At the r2SCAN+U level, Tl$_2$U$_3$WO$_{12}$ [P-1, No. 2] shows an energy above hull of 49 meV/atom and a density of 7.35 g/cm³.
According to r2SCAN+rVV10, C$_{18}$H$_{24}$O$_2$ [P-1, No. 2] has an electron mass (at 8° from [110]) of 1.7 m_e, an electron mass (at 22° from [1−10]) of 4.6 m_e and an electron mass (at 18° from the normal to the ab plane) of 7.0 m_e.